Calculated properties

Within r2SCAN+rVV10, NO adsorbed on hydroxylated wurtzite ZnO(0001), with 5.6 bridging OH per nm² (coverage 0.92 per nm², intact) (remark: a self-trapped state could be lower; the gap nearly closes, so it's sensitive to the cell and method; the slab has an unscreened polarization field; a bond of the surface opens) is found to have a min. d(N–Zn), adsorbate N to surface Zn of 2.15 Å, a min. d(N–O), adsorbate N to surface O of 1.29 Å and a largest change in N-O bond length on adsorption of 0.064 Å.